{"formula": "ordered Al1.5Ga0.5SSe2", "sg": "P1", "xc": "DFT-PBEsol", "remark": "doubtful: it relaxed to a cell whose proportions differ from the given one's by over 8%", "B0 [GPa]": 32}
{"formula": "Cs2AgNbSe4", "sg": "C2/c", "case": "point defect Sb_Se, substitution level 1/16", "xc": "DFT-PBEsol", "total spin magnetic moment of the cell [μ_B]": 1, "largest local spin magnetic moment μ_spin [μ_B]": 0.282}
{"formula": "InGaSSe", "sg": "Pmn21", "case": "neutral S vacancy, 32-atom cell", "xc": "DFT-PBEsol", "average outward relaxation of the first-neighbor shell around the defect [Å]": -0.345, "maximum host-atom displacement [Å]": 0.494}
{"formula": "VPd4Cu3", "sg": "Pmma", "case": "neutral Pd-on-V antisite, 32-atom cell", "xc": "DFT (r2SCAN)", "density of states N(E) averaged over approximately EF ± 0.4 eV [states/eV per atom]": 0.578, "spin polarization near the Fermi level [%]": 32.26, "total spin magnetic moment of the cell [μ_B]": 5.39, "largest local spin magnetic moment μ_spin [μ_B]": 1.608}
{"formula": "SrZnSb2", "sg": "I4/mmm", "xc": "DFT (r2SCAN)", "enthalpy of formation [eV/atom]": -0.68}
{"formula": "Fe5Co3B8", "sg": "Pm", "case": "neutral point defect V_Co (site 2 of 3), pure-element reservoirs, 32-atom supercell", "xc": "DFT (r2SCAN)", "defect formation energy [eV]": 1.50}
{"formula": "CoPt4Cu5", "sg": "P-1", "case": "(001) face, film 11.3 angstroms in thickness", "xc": "r²SCAN+rVV10", "computed energy band gap [eV]": 0.00}
{"formula": "MnCo3B2", "sg": "Fmm2", "xc": "DFT (r2SCAN)", "density of states N(E) averaged over approximately EF ± 0.4 eV [states/eV per atom]": 0.555, "spin polarization near the Fermi level [%]": -21.69, "largest local spin magnetic moment μ_spin [μ_B]": 2.916}
{"formula": "Sr2GeAsSb", "sg": "P-1", "case": "(100) face, film 13.5 angstroms in thickness", "xc": "hybrid DFT (HSE06)", "electron affinity (EA) [eV]": 2.86}
{"formula": "Pd3TlH", "sg": "Pm-3m", "case": "point defect Ge_Tl, substitution level 1/7", "xc": "DFT (r2SCAN)", "ΔE_sub [eV]": 0.10}
{"formula": "Sc8BiSbTe6", "sg": "Fmm2", "xc": "HISS", "computed energy band gap [eV]": 0.00}
{"formula": "Mg2Rh3In", "sg": "Cmmm", "case": "neutral point defect Mg_Rh (next to 4 In and 4 Mg), 54 atoms per supercell", "xc": "DFT (r2SCAN)", "average outward relaxation of the first-neighbor shell around the defect [Å]": 0.113, "maximum host-atom displacement [Å]": 0.128}